Mn6Fe3CoGe6 (space group P312) / r2SCAN (remark: doubtful: it includes the strain energy of another functional's geometry) / energy of mixing from Mn3Fe2Ge3 and Mn3Co2Ge3 in the P63/mcm structure: 5.360 meV/atom